With r2SCAN+U, we obtain for Al2PuAmO6 (I-42m) a V/N of 10.6 Å³ per atom.

With r2SCAN, we obtain for rhombohedral RaF<sub>4</sub> (#166) a valence-band hole effective mass within the ab plane of 30 mₑ and a hole eff. mass (c direction) of 0.33 mₑ.

With r2SCAN+rVV10, we obtain for monoclinic Na<sub>2</sub>CdIrCl<sub>8</sub> (#10) a number of electrons in occupied 4d states per Cd atom of 10, a VBM-referenced center of mass of the occupied Cd 4d partial DOS of -7.21 eV, a number of electrons in occupied 5d states per Ir atom of 7.1, a VBM-referenced center of mass of the occupied Ir 5d partial DOS of -3.18 eV, a number of electrons in occupied 3p states per Cl atom of 5.5 and a VBM-referenced center of mass of the occupied Cl 3p partial DOS of -2.35 eV.

Calculations on orthorhombic BaEuAu<sub>2</sub> (#31) with r2SCAN yield a magnetic moment per atom of 0.00 μ_B/atom.

With r2SCAN+U, we obtain for Na4MnTeO6 (C2) a Mn-site μ<sub>spin</sub> magnitude (incl. SOC) of 4.26 μ_B.

With r2SCAN, we obtain for Ti5P2 (C2/c) a first-neighbor distance r(Ti–P) of 2.45 Å.

With r2SCAN, we obtain for tetragonal Y<sub>5</sub>Ni<sub>2</sub>In (#140) a number of electrons in occupied 4d states per Y atom of 2.0, a band center ε_4d − E<sub>F</sub> of occupied Y states of -1.58 eV, a number of electrons in occupied 3d states per Ni atom of 8.9, a band center ε_3d − E<sub>F</sub> of occupied Ni states of -1.91 eV, a number of electrons in occupied 5s states per In atom of 1.2 and a band center ε_5s − E<sub>F</sub> of occupied In states of -5.76 eV.

With r2SCAN, we obtain for tetragonal Zr<sub>2</sub>Ru<sub>5</sub>GaB<sub>2</sub> (#127) a V/N of 13.3 Å³ per atom.